DFT results

We ran r2SCAN+rVV10 on a shorted Pt(111)/w-Al₀.₆₇Sc₀.₃₃N(0001)/Au(111) stack, listed bottom/film/top (8 cation planes thick, ordered alloy with zigzag chains of the rarer cation, fcc Pt and fcc Au strained to fit the film, abrupt single-domain model, polarized toward the top interface, planes counted from the interface that the polarization points away from) (remark: not checked against measurements) and found that its density of states at the Fermi level in cation plane 1 is 0.022 per eV per cation, its density of states at the Fermi level in cation plane 2 is 0.0032 per eV per cation, its density of states at the Fermi level in cation plane 3 is 0.00038 per eV per cation, its density of states at the Fermi level in cation plane 4 is 9.2e-05 per eV per cation, its density of states at the Fermi level in cation plane 5 is 0.00016 per eV per cation and its density of states at the Fermi level in cation plane 6 is 0.00065 per eV per cation.
We ran r2SCAN+rVV10 on a shorted capacitor of polar (Pca21) Hf0.5Zr0.5O2 (001) on Ti-ended TiN(111) and under Pd(111) (8 cation planes thick, ordered alloy, rock-salt TiN and fcc Pd strained to fit the film, abrupt single-domain model, polarization counted from cubic fluorite, polarized toward the top interface, planes counted from the interface that the polarization points away from) (remark: not checked against measurements; the top electrode is strained by up to 5.4%) and found that its density of states at the Fermi level in cation plane 1 is 0.15 per eV per cation, its density of states at the Fermi level in cation plane 2 is 0.0050 per eV per cation, its density of states at the Fermi level in cation plane 3 is 0.00039 per eV per cation, its density of states at the Fermi level in cation plane 4 is 3.6e-05 per eV per cation, its density of states at the Fermi level in cation plane 5 is 4.6e-05 per eV per cation and its density of states at the Fermi level in cation plane 6 is 0.00067 per eV per cation.
When an MFM capacitor at V = 0 (film: Pca21 ZrO₂ (111), both electrodes: Ru (0001)) (6 cation planes thick, hcp Ru strained to fit the film, abrupt single-domain model, polarization counted from cubic fluorite, with 1/2 N added for each outermost cation at its top interface, polarized toward the top interface, planes counted from the interface that the polarization points away from) is calculated with r2SCAN+rVV10 (remark: not checked against measurements), the density of states at the Fermi level in cation plane 1 is 0.081 per eV per cation, the density of states at the Fermi level in cation plane 2 is 0.0044 per eV per cation, the density of states at the Fermi level in cation plane 3 is 0.00023 per eV per cation, the density of states at the Fermi level in cation plane 4 is 0.00017 per eV per cation, the density of states at the Fermi level in cation plane 5 is 0.0031 per eV per cation and the density of states at the Fermi level in cation plane 6 is 0.061 per eV per cation.
We ran r2SCAN+rVV10 on a short-circuited NiAl(001)/Zn₀.₆₇Mg₀.₃₃O(0001)/NiAl(001) capacitor with a wurtzite film and Ni-terminated electrodes (8 cation planes thick, ordered alloy with zigzag chains of the rarer cation, CsCl-type NiAl strained to fit the film, abrupt single-domain model, planes counted from the interface that the polarization points away from) (remark: not checked against measurements) and found that its density of states at the Fermi level in cation plane 1 is 0.014 per eV per cation, its density of states at the Fermi level in cation plane 2 is 0.0028 per eV per cation, its density of states at the Fermi level in cation plane 3 is 0.00088 per eV per cation, its density of states at the Fermi level in cation plane 4 is 0.00047 per eV per cation, its density of states at the Fermi level in cation plane 5 is 0.00043 per eV per cation and its density of states at the Fermi level in cation plane 6 is 0.00097 per eV per cation.
We ran r2SCAN+rVV10 on a shorted capacitor of wurtzite Al0.67Sc0.33N (0001) between Al(111) electrodes (8 cation planes thick, ordered alloy with zigzag chains of the rarer cation, fcc Al strained to fit the film, abrupt single-domain model, polarized from bottom to top, with one N vacancy in the layer of cation plane 2 from the bottom, one per 55 Å², neutral cell, planes counted from the interface that the polarization points away from) (remark: not checked against measurements; an electrode reconstructed) and found that its density of states at the Fermi level in cation plane 1 is 0.055 per eV per cation, its density of states at the Fermi level in cation plane 2 is 0.0077 per eV per cation, its density of states at the Fermi level in cation plane 3 is 0.0013 per eV per cation, its density of states at the Fermi level in cation plane 4 is 0.00023 per eV per cation, its density of states at the Fermi level in cation plane 5 is 0.00017 per eV per cation and its density of states at the Fermi level in cation plane 6 is 0.00075 per eV per cation.
We ran r2SCAN+rVV10 on an MFM capacitor at V = 0 (film: Pca21 Hf₀.₅Zr₀.₅O₂ (001), both electrodes: Mo (110)) (8 cation planes thick, ordered alloy, bcc Mo strained to fit the film, abrupt single-domain model, polarization counted from cubic fluorite, polarized from bottom to top, with one added H atom between cation planes 1 and 2 from the bottom, one per 79 Å², neutral cell, planes counted from the interface that the polarization points away from) (remark: not checked against measurements) and found that its density of states at the Fermi level in cation plane 1 is 0.11 per eV per cation, its density of states at the Fermi level in cation plane 2 is 0.0074 per eV per cation, its density of states at the Fermi level in cation plane 3 is 0.00041 per eV per cation, its density of states at the Fermi level in cation plane 4 is 3.4e-05 per eV per cation, its density of states at the Fermi level in cation plane 5 is 5.6e-05 per eV per cation and its density of states at the Fermi level in cation plane 6 is 0.00069 per eV per cation.
When a wurtzite Al₀.₆₇Sc₀.₃₃N(0001) capacitor with Ru(0001) electrodes under short-circuit boundary conditions (8 cation planes thick, ordered alloy with zigzag chains of the rarer cation, hcp Ru strained to fit the film, abrupt single-domain model, with 2/3 N added for each outermost cation at its top interface, polarized toward the top interface, planes counted from the interface that the polarization points away from) is calculated with r2SCAN+rVV10 (remark: not checked against measurements), the density of states at the Fermi level in cation plane 1 is 0.025 per eV per cation, the density of states at the Fermi level in cation plane 2 is 0.0026 per eV per cation, the density of states at the Fermi level in cation plane 3 is 0.00032 per eV per cation, the density of states at the Fermi level in cation plane 4 is 5.4e-05 per eV per cation, the density of states at the Fermi level in cation plane 5 is 6.3e-05 per eV per cation and the density of states at the Fermi level in cation plane 6 is 0.00033 per eV per cation.
We ran r2SCAN+rVV10 on a short-circuited VN(111)/Zn₀.₆₇Mg₀.₃₃O(0001)/VN(111) capacitor with a wurtzite film and V-terminated electrodes (8 cation planes thick, ordered alloy with zigzag chains of the rarer cation, rock-salt VN strained to fit the film, single domain, planes counted from the interface that the polarization points away from) (remark: not checked against measurements; an electrode reconstructed; an interface reacted) and found that its density of states at the Fermi level in cation plane 1 is 0.10 per eV per cation, its density of states at the Fermi level in cation plane 2 is 0.018 per eV per cation, its density of states at the Fermi level in cation plane 3 is 0.0029 per eV per cation, its density of states at the Fermi level in cation plane 4 is 0.00053 per eV per cation, its density of states at the Fermi level in cation plane 5 is 0.00031 per eV per cation and its density of states at the Fermi level in cation plane 6 is 0.0035 per eV per cation.